PET-MAD-S 1.6 (machine-learned potential) run on Hf2GaC (R3m, #160), Ge atom occupying a Ga lattice site, 1-in-7 replacement finished: energy of substitution = -0.28 eV
LDA run on β-Ga2O3, Rh atom occupying a Ga lattice site (6-fold site), 1-in-12 replacement (remark: doubtful: it includes the strain energy of another functional's geometry) finished: energy of substitution = 3.27 eV